Computed values

Task: estimate the TM result for Pd substituting for Rh in PuRh2 (Fd-3m) (1 in 16) (remark: doubtful: the cells may be in different spin or electronic states, so their differences needn't come from the stated change).
Answer: average DOS within approximately ±0.4 eV of the Fermi level 1.998 states/eV per atom, spin polarization near the Fermi level 74.55 %, total spin moment ms of the cell 38.77 μ_B and maximum local spin moment 5.058 μ_B

Q: What does r2SCAN give for Fe substituting for Rh in CaRh4P3 (P4/mmm) (1 in 16)?
A: The average DOS within approximately ±0.4 eV of the Fermi level is 0.340 states/eV per atom.

Q: What does r2SCAN+SOC give for a neutral missing silicon atom in hexagonal BaCaGa2Si2 (P63/mmc) (supercell of 36 atoms)?
A: The average DOS within approximately ±0.4 eV of the Fermi level is 0.400 states/eV per atom.

Task: estimate the PBEsol result for a neutral missing strontium atom (12-fold site) in monoclinic ordered Ba2.5Sr2.5Mg (C2/m) (supercell of 36 atoms).
Answer: average DOS within approximately ±0.4 eV of the Fermi level 1.417 states/eV per atom

Task: estimate the PBEsol+U result for tetragonal uranium oxysulfide (P4/nmm) (remark: doubtful).
Answer: average DOS within approximately ±0.4 eV of the Fermi level 0.034 states/eV per atom and spin polarization near the Fermi level 45.36 %

Q: What does LDA give for monoclinic Fe3Co4Ni5 (P2/m)?
A: The average DOS within approximately ±0.4 eV of the Fermi level is 0.979 states/eV per atom, the spin polarization near the Fermi level is -40.77 % and the maximum local spin moment is 2.642 μ_B.

Task: estimate the mBEEF result for palladium on the gold site in monoclinic Zr2AuAl2 (C2/m) (16.7% Pd-doped).
Answer: average DOS within approximately ±0.4 eV of the Fermi level 0.620 states/eV per atom

Q: What does GFN1-xTB (tight binding) give for trigonal Zr2S3 (P-31c) (remark: doubtful: it relaxed to a cell whose proportions differ from the given one's by over 8%)?
A: The average DOS within approximately ±0.4 eV of the Fermi level is 2.623 states/eV per atom.